Ti5Mo4Pd (P4/mmm) by r²SCAN -> plasma frequency 5.07 eV, rms Fermi velocity 3.41 ×10⁵ m/s, resistivity times mean free path 7.21 ×10⁻¹⁶ Ω m², lowest plasma frequency 3.33 eV, highest plasma frequency 5.74 eV, resistivity times mean free path along best axis 5.71 ×10⁻¹⁶ Ω m²
SiBiP (Pc, #7) by r2SCAN+rVV10 -> plasma frequency 5.09 eV, rms Fermi velocity 13.7 ×10⁵ m/s, resistivity times mean free path 26.0 ×10⁻¹⁶ Ω m², lowest plasma frequency 0.36 eV, highest plasma frequency 6.44 eV, resistivity times mean free path along best axis 16.2 ×10⁻¹⁶ Ω m²
Er2Au2In (P4/mbm, #127) by r²SCAN -> plasma frequency 4.12 eV, rms Fermi velocity 5.22 ×10⁵ m/s, resistivity times mean free path 16.7 ×10⁻¹⁶ Ω m², lowest plasma frequency 3.08 eV, highest plasma frequency 5.65 eV, resistivity times mean free path along best axis 9.14 ×10⁻¹⁶ Ω m²
ScHfZn3 (Cmcm, #63) by r²SCAN -> plasma frequency 3.90 eV, rms Fermi velocity 3.68 ×10⁵ m/s, resistivity times mean free path 13.0 ×10⁻¹⁶ Ω m², lowest plasma frequency 2.22 eV, highest plasma frequency 5.14 eV, resistivity times mean free path along best axis 8.35 ×10⁻¹⁶ Ω m²
Mo4GaSnC2 (P-6m2) by r²SCAN -> plasma frequency 4.79 eV, rms Fermi velocity 4.64 ×10⁵ m/s, resistivity times mean free path 10.2 ×10⁻¹⁶ Ω m², lowest plasma frequency 3.43 eV, highest plasma frequency 5.35 eV, resistivity times mean free path along best axis 8.20 ×10⁻¹⁶ Ω m²
Nb2Co3Ga (P63/mmc, #194) by r²SCAN -> plasma frequency 2.83 eV, rms Fermi velocity 2.45 ×10⁵ m/s, resistivity times mean free path 16.8 ×10⁻¹⁶ Ω m², lowest plasma frequency 2.35 eV, highest plasma frequency 3.60 eV, resistivity times mean free path along best axis 11.1 ×10⁻¹⁶ Ω m²
Ba2GaSb2 (C2/m, #12) by r2SCAN+rVV10 -> plasma frequency 2.04 eV, rms Fermi velocity 2.98 ×10⁵ m/s, resistivity times mean free path 38.1 ×10⁻¹⁶ Ω m², lowest plasma frequency 0.96 eV, highest plasma frequency 2.78 eV, resistivity times mean free path along best axis 22.1 ×10⁻¹⁶ Ω m²
CsCuMn2I8 (P-3) by r2SCAN+U+rVV10 -> plasma frequency 0.88 eV, rms Fermi velocity 1.72 ×10⁵ m/s, resistivity times mean free path 117 ×10⁻¹⁶ Ω m², lowest plasma frequency 0.81 eV, highest plasma frequency 0.91 eV, resistivity times mean free path along best axis 104 ×10⁻¹⁶ Ω m²
RhBi4Te (C2/c, #15) by r2SCAN+rVV10 -> plasma frequency 2.78 eV, rms Fermi velocity 4.75 ×10⁵ m/s, resistivity times mean free path 32.7 ×10⁻¹⁶ Ω m², lowest plasma frequency 1.77 eV, highest plasma frequency 3.24 eV, resistivity times mean free path along best axis 25.1 ×10⁻¹⁶ Ω m²
CaZn3 (Pnma, #62) by r²SCAN -> plasma frequency 4.54 eV, rms Fermi velocity 6.01 ×10⁵ m/s, resistivity times mean free path 15.5 ×10⁻¹⁶ Ω m², lowest plasma frequency 4.23 eV, highest plasma frequency 4.74 eV, resistivity times mean free path along best axis 14.3 ×10⁻¹⁶ Ω m²
SrRhZn3 (P4/nmm, #129) by r²SCAN -> plasma frequency 4.23 eV, rms Fermi velocity 5.76 ×10⁵ m/s, resistivity times mean free path 16.7 ×10⁻¹⁶ Ω m², lowest plasma frequency 4.04 eV, highest plasma frequency 4.32 eV, resistivity times mean free path along best axis 16.3 ×10⁻¹⁶ Ω m²
SrPd2Al8 (C2/m, #12) by r²SCAN -> plasma frequency 4.73 eV, rms Fermi velocity 7.81 ×10⁵ m/s, resistivity times mean free path 18.1 ×10⁻¹⁶ Ω m², lowest plasma frequency 4.22 eV, highest plasma frequency 4.99 eV, resistivity times mean free path along best axis 16.4 ×10⁻¹⁶ Ω m²